formula & symmetry & case & functional & calculated band gap E$_g$ [eV] \\
\hline
SrCaYAgSe$_4$ & P2/m, No. 10 & (001) plane strained biaxially by -1.6% & HSE06 & 1.70 \\
Ca$_3$PbF$_8$ & Pm-3m, No. 221 & biaxially strained by +1.6% in the (001) plane, cell otherwise fixed & HSE06 & 6.43 \\
SrAg2S2 & I4/mmm & - & HSE06 & 1.54 \\
Si$_3$Ge$_2$Sn & I-4m2, No. 119 & -1.2% [001] uniaxial strain & B3LYP & 1.30 \\